Task: estimate the BEEF-vdW on rescaled rev-vdW-DF2 geometries result for the Zn_Si defect 4.4 Å beneath the Co/Si-terminated (100) surface of CoSi (remark: the same calculation in rev-vdW-DF2 missed its lab check on pure metals; the clean slab may be magnetic).
Answer: Zn_Si defect formation energy with chemical potentials from solid Zn and solid Si 1.25 eV

Q: What does rev-vdW-DF2 give for substitutional W at the Si site 2.1 Å below the Ru/Si-terminated CsCl-type RuSi(110) surface (remark: this method missed its lab check on pure metals)?
A: The W_Si defect formation energy with chemical potentials from solid W and solid Si is 1.52 eV and the segregation energy relative to the equivalent site 4.2 Å below the surface (negative if this site is favored) is -0.55 eV.

Q: What does r²SCAN+rVV10 on rescaled rev-vdW-DF2 geometries give for Ti-substituted C54-TiSi2(111) (Si-terminated, one Si → Ti, site depth 4.4 Å) (lattice constants ordered a < b < c) (remark: the same calculation in rev-vdW-DF2 missed its lab check on pure metals; the clean surface is partly reconstructed)?
A: The Ti_Si defect formation energy with chemical potentials from solid Ti and solid Si is 0.75 eV.

Q: What does BEEF-vdW on rescaled rev-vdW-DF2 geometries give for substitutional Zn at a site 2.3 Å below the Pd(111) surface (remark: the same calculation in rev-vdW-DF2 missed its lab check on pure metals)?
A: The Zn_Pd defect formation energy with chemical potentials from solid Zn and solid Pd is -1.58 eV and the segregation energy relative to the equivalent site 4.5 Å below the surface (negative if this site is favored) is -0.08 eV.

Task: estimate the RPBE on rescaled rev-vdW-DF2 geometries result for substitutional H at a site 4.1 Å below the Cu(111) surface (H sits at the side of the vacancy, whose formation is included) (remark: the same calculation in rev-vdW-DF2 missed its lab check on pure metals).
Answer: substitution energy (H taken from gaseous ½ H2, Cu returned to solid Cu) 1.29 eV

Task: estimate the BEEF-vdW on rescaled rev-vdW-DF2 geometries result for Ag in place of one Al atom in the top plane of the Al/Rh-terminated RhAl(110) surface (remark: the same calculation in rev-vdW-DF2 missed its lab check on pure metals).
Answer: Ag_Al defect formation energy with chemical potentials from solid Ag and solid Al 1.71 eV and segregation energy relative to the equivalent site 4.3 Å below the surface (negative if this site is favored) -1.05 eV

Q: What does rev-vdW-DF2 give for substitutional Hf at a top-layer Si site of the Si-terminated tetragonal MoSi2(112) surface (remark: this method missed its lab check on pure metals)?
A: The Hf_Si defect formation energy with chemical potentials from solid Hf and solid Si is -0.03 eV and the segregation energy relative to the equivalent site 4.4 Å below the surface (negative if this site is favored) is -1.10 eV.

Q: What does rev-vdW-DF2 give for a substitutional Sb atom in the top layer of Rh(110) (remark: this method missed its lab check on pure metals)?
A: The substitution energy of Sb for Rh (Sb referenced to gas-phase SbH3 minus 3/2 H2, Rh to solid Rh) is -3.95 eV and the segregation energy relative to the equivalent site 5.2 Å below the surface (negative if this site is favored) is -2.19 eV.

Task: estimate the r²SCAN+rVV10 on rescaled rev-vdW-DF2 geometries result for S in place of one Nb atom 4.1 Å below the Si-terminated NbSi2(10-12) surface (S relaxes off the site) (remark: the same calculation in rev-vdW-DF2 missed its lab check on pure metals).
Answer: substitution energy ΔE_sub (S reservoir: H2S gas minus H2, Nb reservoir: solid Nb) 4.37 eV

Q: What does RPBE on rescaled rev-vdW-DF2 geometries give for a single W_Al defect in the first atomic layer of IrAl(110) (Al/Ir termination) (remark: the same calculation in rev-vdW-DF2 missed its lab check on pure metals)?
A: The W_Al defect formation energy with chemical potentials from solid W and solid Al is 2.28 eV and the segregation energy relative to the equivalent site 4.4 Å below the surface (negative if this site is favored) is -0.87 eV.

Task: estimate the rev-vdW-DF2 result for W substituting for one Si atom at a depth of 5.3 Å in Si-terminated ZrSi2(021) (axes c < a < b, W relaxes off the site) (remark: this method missed its lab check on pure metals).
Answer: W_Si defect formation energy with chemical potentials from solid W and solid Si 3.25 eV

Q: What does BEEF-vdW on rescaled rev-vdW-DF2 geometries give for C in place of one Rh atom 0.8 Å below the Si-terminated MnP-type RhSi(011) surface (axes b < a < c, C relaxes off the site) (remark: the same calculation in rev-vdW-DF2 missed its lab check on pure metals)?
A: The ΔE_sub for C replacing Rh, with μ(C) = E(CH4, gas) − 2 E(H2, gas) and μ(Rh) = E(solid Rh) per atom is 4.98 eV.

Q: What does RPBE on rescaled rev-vdW-DF2 geometries give for Pt substituting for one Ti atom at a depth of 1.3 Å in Al-terminated Al3Ti(110) (remark: the same calculation in rev-vdW-DF2 missed its lab check on pure metals)?
A: The Pt_Ti defect formation energy with chemical potentials from solid Pt and solid Ti is -0.22 eV and the segregation energy relative to the equivalent site 4.0 Å below the surface (negative if this site is favored) is 0.16 eV.

Task: estimate the RPBE on rescaled rev-vdW-DF2 geometries result for Zn in place of one Ni atom in the top plane of the ferromagnetic Ni(111) surface (remark: the same calculation in rev-vdW-DF2 missed its lab check on pure metals).
Answer: reaction energy for substituting Zn for Ni, consuming solid Zn and forming ferromagnetic solid Ni -0.80 eV and segregation energy relative to the equivalent site 4.0 Å below the surface (negative if this site is favored) -0.46 eV

Task: estimate the rev-vdW-DF2 result for substitutional Cl at a site 0.7 Å below the Mo(111) surface (structural relaxation displaces chlorine from the site) (remark: this method missed its lab check on pure metals).
Answer: substitution energy of Cl for Mo (Cl referenced to gas-phase HCl minus ½ H2, Mo to solid Mo) -0.89 eV and segregation energy relative to the equivalent site 5.2 Å below the surface (negative if this site is favored) -4.75 eV

Q: What does RPBE on rescaled rev-vdW-DF2 geometries give for Cl in place of one Ta atom 2.2 Å below the Ta(110) surface (Cl relaxes off the site) (remark: the same calculation in rev-vdW-DF2 missed its lab check on pure metals)?
A: The substitution energy of Cl for Ta (Cl referenced to gas-phase HCl minus ½ H2, Ta to solid Ta) is 3.14 eV and the segregation energy relative to the equivalent site 4.6 Å below the surface (negative if this site is favored) is 0.27 eV.